With GGA-PBEsol, we obtain for Ti2MoMn3 (P4/mmm) a lattice constant a of 2.943 Å, a unit-cell parameter c of 8.834 Å, a crystal density of 7.739 g cm⁻³, a mean NN distance of 2.533 Å and a minimum distance between any two atoms of 2.532 Å.